DFT results

the gas-phase reaction SiCl4 + H2O → SiCl3(OH) + HCl
functional: transition-state theory on ωB97M-V//PBE0-D3(BJ)
remark: not checked against measurements; the barrier from the reactants' complex may be much higher
base-10 logarithm of the per-molecule reaction rate in s⁻¹ at 200 °C and p(co-reactant) = 100 Pa: -6.6
base-10 logarithm of the per-molecule reaction rate in s⁻¹ at 300 °C and p(co-reactant) = 100 Pa: -4.9
base-10 logarithm of the per-molecule reaction rate in s⁻¹ at 400 °C and p(co-reactant) = 100 Pa: -3.7

isolated neutral Be–Sb atom pair, lowest electronic state found, classical scattering by the repulsive part of the potential, Sb striking Be at rest, by laboratory energy
functional: scalar-relativistic r2SCAN
remark: not checked against measurements
stopping cross section due to elastic nuclear collisions at 1451 eV: 470 eV Å²
stopping cross section due to elastic nuclear collisions at 4353 eV: 767 eV Å²
stopping cross section due to elastic nuclear collisions at 14511 eV: 1120 eV Å²
stopping cross section due to elastic nuclear collisions at 43532 eV: 1390 eV Å²

In-Ga-Zn oxide (amorphous, 2:2:1 metal atomic ratio), 12 O atoms (those within 4 Å of the defect) at interstitial H (charge -1; as H on metal; nearest metals Ga at 1.5 Å, Ga at 2.5 Å, In at 2.6 Å, In at 3.0 Å and In at 3.1 Å)
functional: r²SCAN
remark: not checked against measurements; a learned potential made the glass; usually not the lowest form at this charge; includes a lasting rearrangement of the glass; without the cell's charged background, about 0.2 eV higher per unit of positive charge
mean O 1s binding energy shift in the initial-state approximation, relative to the same atoms without the defect: -0.11 eV

OH⁻-induced Si–H bond rupture in SiH(SiH$_3$)$_2$-H (a molecular model of silicon) in aqueous media, 3 further explicit waters, etchant at 1 mol/L, associative path
functional: ωB97M-V/SMD//B3LYP-D4
remark: this method missed its lab check
electronic energy of the product complex relative to the isolated reactants: -89.3 kJ/mol